DFT results

Ba₂LaNbO₆ (C2/m), -3% biaxial (100) strain at constant perpendicular cell length by HSE06@PBE → calculated smallest direct gap 5.143 eV
CuGaSSe (Aem2) by PET-OMAD-S (machine-learned potential) → formation energy -0.5 eV/atom
In5GaN6 (P3m1) by DFT-PBEsol → formation energy -0.2 eV/atom
CSi3 (Cmcm) by GFN1-xTB (tight binding) → shear modulus (Hill average) 68.92 GPa, Young's modulus (Hill average) 175.8 GPa, Poisson's ratio (Hill average) 0.276, Vickers hardness (empirical estimate) 10.41 GPa, longitudinal speed of sound in a polycrystal 9.474 km/s, transverse speed of sound in a polycrystal 5.274 km/s
Ti₂CO₂ (I4̄m2) by BLYP (remark: without LO-TO splitting) → highest zone-center phonon frequency 719 cm-1
GaAl₃O₆ (R3̄), R3̄ configuration, 12% heteroatomic pairs by DFT-PBEsol (remark: doubtful: it includes the strain energy of another functional's geometry) → energy relative to the R3 order 1.350 meV/atom
Sn2GeSi (R3m), +2.4% uniaxial strain along [11-20] by DFT-PBE → volume 29 Å³/atom
Sr₂CoB₂O₆ (P2₁/c) by PBE+U → net magnetic moment 0.0 μB/atom